| Formula | Symmetry | Case | Theory | Remark | Result |
|---|---|---|---|---|---|
| LaVN2 | P31, no. 144 | substitutional P on the N site (P_{N}), on 1 of 18 sublattice sites | mBEEF | doubtful: it includes the strain energy of another functional's geometry | substitution energy E_sub 1.66 eV |
| Cu2ZnIn2S5 | Cm, no. 8 | - | MACE-MPA-0 (machine-learned potential) | - | heat of formation -0.55 eV/atom |